DFT results

DFT (r2SCAN) run on Hf diffusion in bulk fcc Cu (remark: this method missed its lab check) finished: Hf_Cu–V_Cu pair migration barrier = 0.69 eV